Computed values

Ca2NbN3 in C2/c; DFT (r2SCAN); average volume per atom: 15.7 Å³/atom
Ce₂FeRuSi₂ in P4̄m2; MACE-MPA-0 (machine-learned potential); Hill-averaged shear modulus GH: 28.11 GPa; polycrystalline Young's modulus (Hill): 72.98 GPa; elastic stiffness c11: 154.1 GPa; elastic stiffness c12: 72.20 GPa; elastic stiffness c13: 25.90 GPa; elastic stiffness c33: 62.71 GPa